Calculated properties

Cl₆Ga₂Pd in Fm3̄m; r²SCAN+rVV10; volume 24 Å³ per atom